First-principles data

| Formula | System | Method | Remark | Result |
|---|---|---|---|---|
| interstitial hydrogen in amorphous indium gallium zinc oxide (In:Ga:Zn = 1:3:6) | averaged over O sites coordinated by 1 In, 1 Ga and 1 Zn | DFT-r2SCAN | a learned potential made the glass; not checked against measurements | energy relative to the average O site (charge +1) -0.13 eV |
| oxygen vacancy (V_O) in amorphous InGaZnO₄ quenched at 270 K/ps | avg. over O positions bonded to 3 In | DFT-r2SCAN | a learned potential made the glass; not checked against measurements | energy relative to the average O site (charge +2) -0.06 eV |
| oxygen vacancy in amorphous In–Ga–Zn–O (In:Ga:Zn = 1:3:2) | averaged over O sites with 1 In + 3 Zn neighbours | DFT-r2SCAN | a learned potential made the glass; not checked against measurements | energy relative to the average O site (charge +2) -0.37 eV |
| interstitial H in amorphous In-Ga-Zn oxide (In:Ga:Zn = 1:2:1) | mean over O sites bonded to 1 In + 2 Ga + 1 Zn | DFT-r2SCAN | a learned potential made the glass; not checked against measurements | energy relative to the average O site (charge +1) 0.16 eV |
| oxygen vacancy in amorphous In–Ga–Zn–O (In:Ga:Zn = 1:1:4) | averaged over O sites with 2 Ga + 1 Zn neighbours | DFT-r2SCAN | a learned potential made the glass; not checked against measurements | energy relative to the average O site (charge +2) 0.10 eV |
| interstitial hydrogen in amorphous indium gallium zinc oxide (In:Ga:Zn = 1:1:2) | averaged over O sites with 1 Ga + 2 Zn neighbours | DFT-r2SCAN | a learned potential made the glass; not checked against measurements | energy relative to the average O site (charge +1) -0.13 eV |
| oxygen vacancy in amorphous In–Ga–Zn–O (In:Ga:Zn = 3:1:1) | averaged over O sites coordinated by 1 In, 1 Ga and 2 Zn | DFT-r2SCAN | a learned potential made the glass; not checked against measurements | energy relative to the average O site (charge +2) -0.09 eV |
| oxygen vacancy (V_O) in amorphous gallium zinc oxide with Ga:Zn = 1:1 | avg. over O positions bonded to 3 Ga | DFT-r2SCAN | a learned potential made the glass; not checked against measurements | energy relative to the average O site (charge +2) 0.23 eV |